## gaseous PdH, name: palladium monohydride
binary-encounter-Bethe (BEB) theory on G0W0 levels//ωB97X-D3(BJ) results
remark: not checked against measurements
total electron-impact ionization cross section Q$_{ion}$(70 eV): 7.63 Å²
total electron-impact ionization cross section Q$_{ion}$(100 eV): 7.47 Å²
total electron-impact ionization cross section Q$_{ion}$(200 eV): 6.14 Å²
total electron-impact ionization cross section Q$_{ion}$(500 eV): 3.75 Å²
total electron-impact ionization cross section Q$_{ion}$(1000 eV): 2.31 Å²

## gaseous FeF(CO)4, name: tetracarbonylfluoroiron
binary-encounter-Bethe (BEB) theory on G0W0 levels//ωB97X-D3(BJ) results
remark: not checked against measurements
total electron-impact ionization cross section Q$_{ion}$(70 eV): 16.1 Å²
total electron-impact ionization cross section Q$_{ion}$(100 eV): 16.9 Å²
total electron-impact ionization cross section Q$_{ion}$(200 eV): 15.1 Å²
total electron-impact ionization cross section Q$_{ion}$(500 eV): 9.79 Å²
total electron-impact ionization cross section Q$_{ion}$(1000 eV): 6.20 Å²